gas-phase reaction Cr(vtms)(CO)5 → Cr(CO)5 + SiMe3(vinyl), vtms: vinyltrimethylsilane
functional: a collision-limit estimate on r2SCAN-D4//PBE0-D3(BJ)
remark: not checked against measurements
log10 of an upper bound on the high-pressure rate constant in s⁻¹ (200 °C): 6.6
log10 of an upper bound on the high-pressure rate constant in s⁻¹ (300 °C): 8.9
log10 of an upper bound on the high-pressure rate constant in s⁻¹ (400 °C): 10.5

clean ruthenium (0001) surface, 1-hexene adsorbed, 1.01 nm² cell
functional: r2SCAN+rVV10
change in the cell's dipole moment on adsorption (positive if its positive end points outward): 0.59 e Å
change in work function on adsorption: -1.08 eV
zero-point correction to the adsorption energy: -0.10 eV
harmonic entropy of adsorption (250 °C, 1 bar): -213 J/(mol K)

trigonal W2C (tungsten carbide) (P-31m, trigonal), aluminum interstitial
functional: DFT-r2SCAN
remark: not checked against measurements
solution energy (against bulk Al): 4.75 eV

bare RuO2(110)
functional: PBEsol on r2SCAN+rVV10 geometries
work function: 5.6 eV

a-Si3N4 with an areal density of 4.3 per nm² for NH2 and 4.3 per nm² for NH, reaction N-H* + Ru(PhEt)(Et-chd) → N-Ru(Et-chd)(PhEt·H)* (Ru(PhEt)(Et-chd) = (1-ethyl-1,4-cyclohexadiene)(ethylbenzene)ruthenium) at a full inhibitor layer of butanal (bound by butanal → C4H8O*; 0.9 per nm²), 1.16 nm² cell
functional: optB88-vdW//r2SCAN+rVV10
remark: not checked against measurements; an unconfirmed saddle; its edge-sharing tetrahedra may be unusually reactive; one patch of a glass that a learned potential made; the slab has a lower form
transition-state energy (relative to the separated reactants): 0.72 eV
activation barrier (from the adsorbed state): 2.02 eV
shift of the transition-state energy by the inhibitor (inhibited less uninhibited surface, each at its best site): 0.00 eV

amorphous In-Ga-Zn oxide (In:Ga:Zn = 3:1:2), O atom (bonded to 2 In, 1 Ga and 1 Zn; 2.53 Å from the defect) at an O vacancy holding one H (charge +1; as H on metal; the missing O was bonded to 2 In, 1 Ga and 1 Zn; nearest metals In at 2.0 Å, In at 2.2 Å, Ga at 2.3 Å, Zn at 2.9 Å and Ga at 3.3 Å)
functional: LAK on r2SCAN geometries
remark: such values missed their lab check; a learned potential made the glass
quadrupole coupling C_Q of ¹⁷O: -2.07 MHz

polar o-HfO2 with 12.5% of the cations replaced by La and 3.12% of the O sites left vacant as compensation, (001) film at -2% biaxial strain, one quasi-random Hf28La4O62 cell, single domain, axis 1 the long one and 3 along the polarization as counted from fluorite
functional: DFT-PBEsol
remark: not checked against measurements; the polar phase is strongly distorted
elastic constant C11: 336 GPa
elastic constant C22: 372 GPa
elastic constant C33: 397 GPa
elastic constant C23: 149 GPa
elastic constant C13: 135 GPa
elastic constant C12: 161 GPa

amorphous In-Ga oxide (In:Ga = 1:1), O atom (bonded to 1 In and 3 Ga; 2.39 Å from the defect) at an O vacancy holding one H (charge +1; as H on metal; the missing O was bonded to 2 In and 2 Ga; nearest metals In at 2.2 Å, Ga at 2.4 Å, Ga at 2.4 Å, In at 2.8 Å and Ga at 3.4 Å)
functional: LAK on r2SCAN geometries
remark: such values missed their lab check; a learned potential made the glass; the sign means little, as η is near 1
quadrupole coupling C_Q of ¹⁷O: 4.40 MHz

F on O's site in amorphous In-Ga oxide (In:Ga = 1:2), mean over 3 sites with 1 In + 1 Ga around the defect's anion, Fermi level at the conduction band minimum, against ½F2 and ½O2
functional: DFT-HSE06
remark: a learned potential made the glass; not checked against measurements; some sites trap no further electrons; some of its traps are shallow in r2SCAN, and may ionise in a larger cell
formation energy (charge -1): 0.20 eV

bare Ta(110) substrate, ordered monolayer of the thiol C4H10S (R-SH → RS* + ½ H2, R = butyl)
functional: BEEF-vdW on rev-vdW-DF2 geometries
remark: not checked against measurements; a small difference, which magnifies errors
reaction energy per added molecule (on going from 3.72 to 4.35 per nm², negative if favourable): -2.3 eV
reaction energy per added molecule (on going from 4.35 to 5.21 per nm², negative if favourable): -1.0 eV

Mo self-adatom at a close-packed step on Mo(110), Mg impurities filling alternate edge positions
functional: transition-state theory on RPBE with r2SCAN+rVV10's prefactor
remark: the same calculation in r2SCAN+rVV10 missed its lab check on barriers; the adatom is metastable, as it's lower once it enters or rearranges the surface; the added element's arrangement is assumed
rate per path of descending the step by a hop (25 °C): 2.6e-22 s⁻¹
rate per path of descending the step by a hop (100 °C): 2.4e-15 s⁻¹
rate per path of descending the step by a hop (250 °C): 2.1e-07 s⁻¹
rate per path of descending the step by a hop (400 °C): 0.0053 s⁻¹

CoSi2 (Fm-3m), Al on Si's site
functional: RPBE + defect scattering theory
remark: not checked against measurements
residual resistivity in the dilute limit: 1.10 μΩ cm per at.%

substitutional F at the Ta site 0.8 Å below the Si-terminated TaSi2(10-12) surface, F relaxes off the site
functional: rev-vdW-DF2
remark: this method missed its lab check on pure metals; metastable, as the impurity lies lower away from the site
substitution energy (F taken from gaseous HF minus ½ H2, Ta returned to solid Ta): 1.50 eV
segregation energy (from the like site 4.2 Å deep, negative if this site is favored): -2.69 eV

clean cobalt (0001) surface, reaction Ru(tmm)(CO)3 → C7H5O3Ru* + H* (by C-H scission; Ru(tmm)(CO)3 = tricarbonyl(trimethylenemethane)ruthenium) at a full inhibitor layer of ethanol (bound by EtOH → C2H5O* + ½ H2; 5.4 per nm²), less one molecule per cell,, 1.47 nm² cell
functional: r2SCAN+rVV10
remark: not checked against measurements; the inhibitors move aside, over an unknown barrier; the reference layer relaxed to a lower form; the top may be a constrained point on the way into the layer
transition-state energy (relative to the separated reactants): 0.55 eV
shift of the transition-state energy by the inhibitor (inhibited less uninhibited surface, each at its best site): 2.94 eV

gaseous Pt(PF3)2⁺, doublet, cation of: bis(trifluorophosphine)platinum
functional: ωB97X-D3(BJ)
zero-point energy: 0.605 eV

Si substituting for Cu at the metastable form of the coincidence interface of Al-terminated θ-CuAl2(001) with Ta-terminated WC-type TaN(0001), one solute atom per 1.08 nm², matched at 3:15 surface cells, rotated by 15°, TaN strained by 0.1% and -3.7%
functional: RPBE
remark: the same calculation in r2SCAN missed its lab check; an idealized interface, with no sites tried inside the TaN; the clean interface may be only metastable; the fracture surfaces are metastable; a lower, rearranged form isn't counted; the conductor would break within itself first
Rice-Wang change in the work of separation per solute atom (negative if embrittling) (solute on the CuAl2 fracture surface): 0.26 eV

body-centered cubic Nb, vacancy–platinum defect pair (V_{Nb}–Pt_{Nb}), in the lowest form on its migration path
functional: RPBE
remark: the same calculation in PBEsol missed its lab check
relaxation volume: -11.7 Å³

amorphous InGaZnO4 of low density (5.24 g/cm³), O atom (bonded to 1 In, 1 Ga and 1 Zn; 2.82 Å from the defect) at an O vacancy holding one H (charge -1; as H on metal; the missing O was bonded to 2 Ga and 1 Zn; nearest metals Ga at 1.8 Å, Ga at 1.9 Å, Zn at 2.4 Å, Zn at 3.1 Å and Zn at 3.3 Å)
functional: DFT-r2SCAN
remark: such values missed their lab check; a learned potential made the glass; metals trap two of the electrons, and in HSE06 such forms are almost never as stable as charge +1; the sign means little, as η is near 1
quadrupole coupling C_Q of ¹⁷O: 5.27 MHz
field-gradient asymmetry η: 0.94

gas-phase dissociation MeSO3H → CH3SO3 + H, parent molecule: methanesulfonic acid
functional: PBE0-D3(BJ)//ωB97X-D3(BJ)
remark: not checked against measurements
bond dissociation energy at 0 K: 4.36 eV

OH⁻-mediated Si–O bond scission in the SiO2 model cluster SiF3-OSi(OH)2F in water, 3 further explicit waters, etchant at 1 mol/L, associative path
functional: ωB97M-V/C-PCM//B3LYP-D4
remark: this method missed its lab check; the change with temperature is unreliable
log10 of the Eyring rate per bond in s⁻¹ (80 °C, 1 mol/L of etchant): 0.8

CHCCHCC on Al/Rh-terminated RhAl(110)
functional: optB88-vdW//rev-vdW-DF2
remark: the same calculation in rev-vdW-DF2 missed its lab check
formation energy (against CH4(g) and H2(g)): 7.59 eV

zinc-blende GaAs, hydrogen–vacancy defect pair (H_{i}–V_{Ga}), charge -1, spin 1/2, about Cs symmetry, nucleus: Ga with 4 As at 2.46 to 2.49 Å, 2.47 Å from the atom with the most spin, mean of 2 alike
functional: DFT-HSE06
remark: probably depends on the cell's size; the isotropic part lacks core polarization
principal ⁶⁹Ga hyperfine value (smallest in size): -1.25 MHz
principal ⁶⁹Ga hyperfine value (middle in size): 1.31 MHz
principal ⁶⁹Ga hyperfine value (largest in size): 30.7 MHz

reaction Co(tmeda)Cl2* → Co(CH3N(CH2)CH2CH2N(CH3)CH3)Cl2* + H* on Co/Si-terminated CoSi(100), tmeda: tetramethylethylenediamine
functional: optB88-vdW//rev-vdW-DF2
remark: the same calculation in rev-vdW-DF2 missed its lab check; the barrier may be far too high, as the path may not begin at the reactant's lowest pose
activation barrier from the adsorbed reactant: 1.27 eV
energy of the transition state relative to the gas-phase reactant: -2.39 eV

CH2C(O)CHCCH on Al/Ir-terminated IrAl(110)
functional: rev-vdW-DF2
shortest bond from adsorbate C to surface Ir: 2.08 Å
shortest bond from adsorbate C to surface Al: 2.24 Å
shortest bond from adsorbate O to surface Al: 1.85 Å
longest C-C bond length within the adsorbate: 1.48 Å
C-O bond length within the adsorbate: 1.32 Å